According to DFT-LDA, a two-dimensional crystal of niobium disulfide (NbS2) (No. 166) (thickness of 3 layers) has a cleavage energy of 0.25 J/m2.